Calculated properties

## gas-phase dissociative electron attachment e⁻ + AuMe(PF3) → AuMe + PF3⁻
ωB97M-V//ωB97X-D3(BJ) results
remark: not checked against measurements
minimum energy thermochemically required for the reaction at 0 K: 1.80 eV

## the gas-phase dissociative ionization e⁻ + W(PH3) → W⁺ + PH3 + 2 e⁻
B2GP-PLYP-D3(BJ)//ωB97X-D3(BJ) results
remark: not checked against measurements; a ground state's spin is unsure; the neutral has a lower form
minimum energy thermochemically required for the reaction at 0 K: 8.59 eV

## reaction GeF(NH2)3(g) + e⁻ → GeF(NH2)2⁺(g) + NH2(g) + 2e⁻
ωB97M-V//ωB97X-D3(BJ) results
remark: not checked against measurements
minimum energy thermochemically required for the reaction at 0 K: 10.87 eV

## the gas-phase dissociative ionization e⁻ + CuF(dmap) → CuF + dmap⁺ (rearranged) + 2 e⁻, dmap: 1-dimethylamino-2-propoxo
r²SCAN-D4//ωB97X-D3(BJ) results
remark: not checked against measurements
minimum energy thermochemically required for the reaction at 0 K: 8.74 eV

## the gas-phase dissociative ionization e⁻ + LaO(OH) → La(OH) + O⁺ + 2 e⁻
r²SCAN-D4//ωB97X-D3(BJ) results
remark: not checked against measurements
minimum energy thermochemically required for the reaction at 0 K: 20.97 eV

## the gas-phase dissociative electron attachment e⁻ + Bi(NH2) → Bi + NH2⁻
r²SCAN-D4//ωB97X-D3(BJ) results
remark: not checked against measurements
minimum energy thermochemically required for the reaction at 0 K: 1.43 eV

## electron-impact dissociative attachment of H2S gas forming SH and H⁻
B2GP-PLYP-D3(BJ)//ωB97X-D3(BJ) results
remark: not checked against measurements
minimum energy thermochemically required for the reaction at 0 K: 3.22 eV

## gas-phase electron–Ir(O)H2 collision process yielding the IrH2⁺ fragment ion, a neutral O atom and 2 free electrons
PBE0-D3(BJ)//ωB97X-D3(BJ) results
remark: not checked against measurements
minimum energy thermochemically required for the reaction at 0 K: 13.24 eV

## the gas-phase dissociative ionization e⁻ + C2H → CH + C⁺ + 2 e⁻, parent molecule: ethynyl radical
ωB97M-V//ωB97X-D3(BJ) results
remark: not checked against measurements
minimum energy thermochemically required for the reaction at 0 K: 18.75 eV

## electron-induced loss of a singly charged bromine cation from gas-phase SiClBr3 leaving neutral SiClBr2 and 2 free electrons
CCSD(T)//ωB97X-D3(BJ) results
remark: not checked against measurements
minimum energy thermochemically required for the reaction at 0 K: 15.47 eV

## gas-phase ion-pair formation e⁻ + ZnMe(OEt) → Zn(OEt)⁻ + CH3⁺ + e⁻
PBE0-D3(BJ)//ωB97X-D3(BJ) results
remark: not checked against measurements
minimum energy thermochemically required for the reaction at 0 K: 11.49 eV

## gas-phase dissociative ionization e⁻ + AlMe(NEtMe) → Al(NEtMe) + CH3⁺ + 2 e⁻
ωB97M-V//ωB97X-D3(BJ) results
remark: not checked against measurements
minimum energy thermochemically required for the reaction at 0 K: 11.27 eV

## gas-phase dissociative electron attachment e⁻ + Ga(EtCp)Me2 → Ga(EtCp)Me + CH3⁻
r²SCAN-D4//ωB97X-D3(BJ) results
remark: not checked against measurements
minimum energy thermochemically required for the reaction at 0 K: 3.04 eV

## gas-phase dissociative electron attachment e⁻ + TiCpH → TiH⁻ + Cp
B2GP-PLYP-D3(BJ)//ωB97X-D3(BJ) results
remark: not checked against measurements
minimum energy thermochemically required for the reaction at 0 K: 3.87 eV

## gas-phase dissociative electron attachment e⁻ + PhCF3 → Ph⁻ + CF3, parent molecule: trifluoromethylbenzene
B2GP-PLYP-D3(BJ)//ωB97X-D3(BJ) results
remark: not checked against measurements
minimum energy thermochemically required for the reaction at 0 K: 3.61 eV

## the gas-phase dissociative electron attachment e⁻ + GeH3Br → GeH3 + Br⁻
CCSD(T)//ωB97X-D3(BJ) results
remark: not checked against measurements
minimum energy thermochemically required for the reaction at 0 K: 0.21 eV

## electron-impact dissociative attachment of CH2FCH2 gas forming CH2FCH and H⁻, parent molecule: 2-fluoroethyl radical
ωB97M-V//ωB97X-D3(BJ) results
remark: not checked against measurements; a ground state's spin is unsure
minimum energy thermochemically required for the reaction at 0 K: 3.88 eV

## the gas-phase dissociative ionization e⁻ + BF2(OH2) → BF(OH2) + F⁺ + 2 e⁻
CCSD(T)//ωB97X-D3(BJ) results
remark: not checked against measurements; a ligand is only loosely held, with no true bond
minimum energy thermochemically required for the reaction at 0 K: 22.20 eV

## gas-phase dissociative electron attachment e⁻ + Zr(SiMe3)Cl3 → ZrCl3 + SiMe3⁻
B2GP-PLYP-D3(BJ)//ωB97X-D3(BJ) results
remark: not checked against measurements
minimum energy thermochemically required for the reaction at 0 K: 1.76 eV

## Cl-loss channel forming TiI⁻ in DEA to gaseous TiClI
PBE0-D3(BJ)//ωB97X-D3(BJ) results
remark: not checked against measurements
minimum energy thermochemically required for the reaction at 0 K: 3.82 eV

## gas-phase electron–SnH(NH2)3 collision process yielding the Sn(NH2)3⁺ fragment ion, a neutral H atom and 2 free electrons
CCSD(T)//ωB97X-D3(BJ) results
remark: not checked against measurements; a structure keeps a stray imaginary mode
minimum energy thermochemically required for the reaction at 0 K: 9.62 eV

## gas-phase dissociative ionization e⁻ + NbMe2 → NbMe + CH3⁺ + 2 e⁻
CCSD(T)//ωB97X-D3(BJ) results
remark: not checked against measurements
minimum energy thermochemically required for the reaction at 0 K: 12.64 eV

## gas-phase dissociative ionization e⁻ + InMe2(dmp) → InMe2⁺ + dmp + 2 e⁻, dmp: 3-dimethylaminopropyl
r²SCAN-D4//ωB97X-D3(BJ) results
remark: not checked against measurements
minimum energy thermochemically required for the reaction at 0 K: 8.84 eV

## gas-phase ion-pair formation e⁻ + BH2(SiMe3) → BH2⁻ + SiMe3⁺ + e⁻
r²SCAN-D4//ωB97X-D3(BJ) results
remark: not checked against measurements; a ground state's spin is unsure
minimum energy thermochemically required for the reaction at 0 K: 9.24 eV